Simulation summary

lithium hexafluoroplumbate [P3̄1m]
functional: PBEsol
bulk elastic modulus: 56 GPa

Ag2ZnSiS2Se2 [C2]
functional: HSE06
mean atomic volume: 22.6 Å³ per atom

SrScF5 [P-1]
functional: HLE17
remark: doubtful
average electron effective mass: 5.86 mₑ

ordered Sc₀.₈₇₅Ga₀.₁₂₅N [Cmmm]
functional: PBEsol
remark: without LO-TO splitting
top zone-centre optical mode: 647 cm-1

CdAuNaSiS₂Se₂ [P1]
functional: PBEsol
static dielectric constant ε0: 10.4

Al₅Rh₂Ru₃ [P2/m]
functional: r2SCAN+rVV10
mean atomic volume: 13.1 Å³ per atom

PdNi₃Nb₄Hf₄ [I4mm]
functional: SevenNet-0 (machine-learned potential)
E_f: -0.28 eV per atom

ordered Sn₀.₁₂₅Si₀.₈₇₅ [P4̄m2], +1.2% biaxial strain in the (001) plane
functional: GFN1-xTB (tight binding)
mean atomic volume: 23.3 Å³ per atom

Zn₃Be₂S₃Te₂ [R3m]
functional: SG4
mean atomic volume: 20.3 Å³ per atom

ordered MnSe₀.₁₂₅Te₀.₈₇₅ [P3m1], on the lattice of Zn8SeTe7
functional: PBEsol
remark: without LO-TO splitting
top zone-centre optical mode: 237 cm-1

InZnF3 [Pm-3m]
functional: PBEsol
theoretical minimum direct band gap: 2.857 eV

Al₂PtNi [P4/mmm], +0.8% uniaxial strain along [001]
functional: HSE06
wavenumber of the lowest-lying optical phonon at the Brillouin zone centre (negative if imaginary): 90.44 cm-1

NaSe [C2/m], on the lattice of NaS
functional: B1WC
theoretical minimum direct band gap: 1.800 eV

Ga₃Ir₂Ti₃ [P6̄2m]
functional: LDA
mean atomic volume: 15.1 Å³ per atom

MgRb₂O₂ [Ibam]
functional: PBEsol
S-wave velocity of the polycrystalline material: 1.746 km s⁻¹
ΘD (elastic): 220.7 K

nickel(II) selenide [R3̄m], on the lattice of NiTe
functional: r2SCAN+rVV10
mean nearest-neighbour (NN) spacing: 2.298 Å
average Se-site bond length (4 nearest neighbors): 2.333 Å